| formula | symmetry | functional | result |
|---|---|---|---|
| hexagonal CdSiN2 | P-6m2, No. 187 | optB86b-vdW | atomic volume 15 Å^3/atom |
| hexagonal WVO4 | P-6m2, No. 187 | PBE+D3(BJ) | ΔE_f -2.0 eV atom⁻¹ |